DFT results

Task: estimate the r2SCAN+rVV10 result for C2H6O6P2Pu (space group P21/c).
Answer: elastic constant (C46) -4.4 GPa

Task: estimate the GW (G₀W₀@r2SCAN) result for CsNaTe (space group P4/nmm).
Answer: theoretical least direct gap 3.94 eV, quasiparticle weight at valence top 0.78, quasiparticle weight at conduction bottom 0.82, theoretical band gap with spin-orbit coupling 3.60 eV and theoretical least direct gap with spin-orbit coupling 3.71 eV

Task: estimate the r2SCAN + spin-orbit coupling result for Sc2Hf2O7 (space group C2/m).
Answer: r2SCAN gap with the coupling 5.00 eV

Q: What does r²SCAN give for Ba2Cu2TeSF2 (space group P4mm)?
A: The gap slope with pressure is -11.6 meV/GPa, the theoretical gap slope with log volume is 0.68 eV, the theoretical least direct gap slope with log volume is 0.68 eV and the hydrostatic bulk modulus is 58.3 GPa.

Q: What does r²SCAN give for Y2MnPt3Si4 (space group P-4m2)?
A: The mean Bader charge (Y) is 1.79 e, the mean Bader charge (Mn) is 0.53 e, the mean Bader charge (Pt) is -2.15 e and the mean Bader charge (Si) is 0.59 e.

Q: What does r2SCAN+U give for Ca3ZnCoO6 (space group C2/c)?
A: The hole mass (at 10° from [101]) is 1.6 m_e, the hole mass (at 24° from c) is 6.0 m_e and the hole mass (along b) is 9.5 m_e.

Task: estimate the r²SCAN result for ZrRh2Pt (space group P4/mmm).
Answer: mean Bader basin volume (Zr) 11.6 Å³, mean Bader basin volume (Rh) 15.9 Å³ and mean Bader basin volume (Pt) 18.4 Å³

Q: What does r2SCAN+rVV10 give for Tl2SrHgBr6 (space group R3)?
A: The field gradient Vzz (Sr) is 2.13 ×10²¹ V/m², the field gradient's asymmetry (Sr) is 0.00, the quadrupole coupling size (Sr) is 15.7 MHz and the highest NQR line (Sr) is 2.62 MHz.

Q: What does r2SCAN+rVV10 give for BaTiSe2S (space group P4/mmm)?
A: The electrons per atom (filled shells, S 3p) is 4.8 and the band centre from the Fermi level (filled shells, S 3p) is -2.90 eV.

Q: What does r²SCAN give for SrMg2Pt4Ge4 (space group I-42m)?
A: The quadrupole coupling size (Mg) is 14.6 MHz, the highest NQR line (Mg) is 3.90 MHz, the field gradient Vzz (Ge) is -15.1 ×10²¹ V/m², the field gradient's asymmetry (Ge) is 0.40, the quadrupole coupling size (Ge) is 71.6 MHz and the highest NQR line (Ge) is 11.8 MHz.

Task: estimate the r²SCAN result for CaMnTa2N4 (space group Cmcm).
Answer: mean Bader charge (Ca) 1.47 e, mean Bader charge (Mn) 1.03 e, mean Bader charge (Ta) 2.21 e and mean Bader charge (N) -1.73 e

Q: What does r2SCAN+rVV10 give for KI2Br6 (space group C2/c)?
A: The states at Fermi level with spin-orbit coupling is 0.29 per eV per atom.

Task: estimate the r²SCAN result for Cs2RbSrF5 (space group Immm).
Answer: energy of formation -3.25 eV per atom

Task: estimate the r²SCAN result for ScMgZr2 (space group Pmm2).
Answer: resistivity times mean free path along worst axis 38.2 ×10⁻¹⁶ Ω m²

Q: What does r²SCAN give for Co2Rh9Zn (space group P4/mmm)?
A: The magnetisation is 0.58 T and the spin polarisation at Fermi level is -29 %.

Q: What does r2SCAN shifted to the HSE06 gap give for NaSr2DyF8 (space group I-4m2) (remark: 4f levels left out)?
A: The onset of direct absorption at 1 per μm is 9.31 eV, the theoretical onset above band gap is 0.36 eV, the onset of direct absorption at 10 per μm is 9.84 eV, the direct absorption at 589 nm is 0.00 per μm and the efficiency of an ideal solar cell 0.5 μm thick by direct absorption is 0.0 %.